## MoNAs (C2/m)
PET-MAD-S 1.6 (machine-learned potential) results
lowest optical phonon at the zone centre (negative if imaginary): 101.0 cm⁻¹